DFT results

Formula, System, Method, Remark, Lowest harmonic frequency in the band [cm⁻¹], Harmonic wave number of the uppermost mode in the band [cm⁻¹], ν̃_harm (E ⊥ surface) [cm⁻¹], Harmonic frequency ω as probed by a surface-parallel IR field [cm⁻¹]
"Ge(100)-(2×1), with one OH and one H on each dimer, and every OH on the same side of the row", "band of the antisymmetric C-H stretch of CH3 bonded to C (6 modes per cell) at the reacting site after the step O-H* + Hf(NEtMe)4 → O-Hf(NEtMe)3* + HNEtMe, 1.3 nm² cell", r²SCAN+rVV10, the product may have lower forms, 3057, 3097, 3077, 3092